{"formula": "hexagonal Ba5Nb3O13", "sg": "P6_3/m, #176", "xc": "r2SCAN", "net magnetic moment μ [μ_B/atom]": 0.0}
{"formula": "(10-11) hexagonal Th2CAs surface", "sg": "P6_3/mmc, #194", "xc": "r2SCAN+rVV10", "work function [eV]": 3.6}
{"formula": "rhombohedral ScHfCuAl3", "sg": "R-3m, #166", "xc": "r2SCAN", "E_f [eV per atom]": -0.5}
{"formula": "Li6Zn6SbO4(AsO4)5", "sg": "P1", "xc": "r2SCAN", "calculated minimum direct energy gap [eV]": 3.51}
{"formula": "monoclinic CsNb30C15O6", "sg": "Cm, #8", "xc": "r2SCAN", "E_f [eV per atom]": -1.0}
{"formula": "cubic La4C3", "sg": "I-43d, #220", "xc": "HSE06", "calculated Eg [eV]": 0.6}
{"formula": "weberite-type La3TaO7", "sg": "Cmcm", "experiment": "band gap = 4.6 eV (orthorhombic weberite)", "xc": "HSE06", "calculated minimum direct energy gap [eV]": 5.13}
{"formula": "tetragonal RuPtGa3", "sg": "I4mm, #107", "xc": "r2SCAN", "average volume per atom [Å³ per atom]": 14}
{"formula": "rhombohedral YBi3O6", "sg": "R3m, #160", "xc": "HSE06+D3", "average volume per atom [Å³ per atom]": 17}
{"formula": "triclinic K2Ba5F12", "sg": "P1, #1", "xc": "HSE06", "calculated minimum direct energy gap [eV]": 7.90}
{"formula": "rhombohedral Ca4CdS5", "sg": "R-3m, #166", "xc": "r2SCAN", "net magnetic moment μ [μ_B/atom]": 0.0}
{"formula": "orthorhombic ZrRuTe2", "sg": "Pmna, #53", "xc": "r2SCAN", "crystallographic density Dx [g/cm3]": 7.05, "signed distance to the hull of all other phases (positive above) [meV per atom]": 169, "cohesive energy [eV per atom]": 4.76, "N(EF) [per eV per atom]": 0.31}